Calculated properties

We ran GGA-PBEsol on trigonal NbHfC (#156) and found that its ρλ perpendicular to the c-axis is 8.140 10⁻¹⁶ Ω m² and its ρλ along the c-axis is 9.226 10⁻¹⁶ Ω m².